Calculated properties

rev-vdW-DF2 run on 2H-WTe₂ in P6₃/mmc finished: mean atomic volume = 25.5 A^3/atom
GGA-PBEsol run on Pt₃PdGeSi₃ in Pm, (100) biaxial strain ε∥ = +1.5%, ordered-cell indexing finished: cell length a = 5.535 Å, lattice parameter b = 3.643 Å, c lattice constant = 6.086 Å
PET-OMAD-S (machine-learned potential) run on BaTiO₃ in Amm2, Cs substitutional on Ba (CsBa), doped at 1 in 6, biaxially strained by +1% in the (001) plane finished: substitution energy = 4.29 eV
revPBE run on MoGeSi (110) in I4mm, 9.3 Å slab (remark: doubtful: it includes the strain energy of another functional's geometry) finished: surface energy γ = 1.79 J m⁻²
GGA-PBEsol run on MnCoGe2 in C2/m finished: magnetic moment per atom = 0.18 μB per atom
GGA-PBE run on ordered Hf₀.₅Ti₀.₅Si in Pmc2₁, Zr substitutional on Ti (ZrTi), 25% Zr doping finished: cell length a = 3.743 Å, lattice parameter b = 5.182 Å, c lattice constant = 6.802 Å, average distance from the dopant site to its 7 nearest neighbors = 2.759 Å, ΔV_atom/V_atom = 2.084 %
GGA-PBEsol run on NaLiNb₂O₆ in R3, N substitutional on O (NO) (4-fold site), substituted fraction x = 1/24 finished: substitution energy = 5.32 eV
GGA-PBEsol run on NiSi₂ (110) in Fm-3m, 7.7 Å slab (remark: doubtful: it includes the strain energy of another functional's geometry) finished: surface energy γ = 1.38 J m⁻²